| compound | system | functional | remark | reaction energy of the ligand's uptake [eV] |
|---|---|---|---|---|
| six-coordinate site of α-AlF₃(011̄2) | reaction Al(CH3)2* + F* + Al(CH3)3(g) → Al(CH3)3* + AlF(CH3)2(g) at a top Al atom (originally bonded to 6 F), 1.92 nm² cell | RPBE//r²SCAN+rVV10 | not checked against measurements | 0.61 |
| bare (1̄11) surface of monoclinic ZrO₂ | reaction Zr(CH3COO)2* + CH3COOH(g) → Zr(CH3COO)3* + H* (on O) at a top Zr atom (originally bonded to 6 O), 1.33 nm² cell | r²SCAN+rVV10 | not checked against measurements; a state may be metastable | -1.95 |